First-principles data

| Crystal | Symmetry | Case | Functional | Lowest optical phonon at the zone centre (negative if imaginary) [cm⁻¹] |
|---|---|---|---|---|
| Al₄As₂PSb | Pm, monoclinic | -3% (001) biaxial strain | GFN1-xTB (tight binding) | -52.13 |
| IN₂PTa₂ | Pc, monoclinic | - | PET-OMAD-S (machine-learned potential) | -196.3 |